First-principles data

compound, symmetry, case, method, remark, result
Cd6S3SeTe2, P3m1, -, Stillinger-Weber (force field), -, Hill-averaged shear modulus G_H 28.43 GPa; Hill Young's modulus E_H 72.00 GPa; elastic stiffness c11 87.61 GPa; elastic stiffness c12 32.24 GPa; elastic stiffness c13 30.67 GPa; elastic stiffness c33 99.92 GPa
Ta7ZrC8, I4/mmm, (001)-plane biaxial strain: +2.4%, WC, -, D(E) averaged from about 0.4 eV below to about 0.4 eV above E_F 0.304 states/eV per atom
Ni3Pt3Fe2, Pmmm, -, PET-OMat-S (machine-learned potential), -, lowest Γ-point phonon frequency excluding acoustic modes (imaginary reported as negative) 96.30 cm^-1
Cu2NF, P-4m2, "under biaxial strain of -2.4% in the (001) plane, other dimensions fixed", PBE, doubtful, energy difference ΔE with respect to the unstrained lattice 9.754 meV atom⁻¹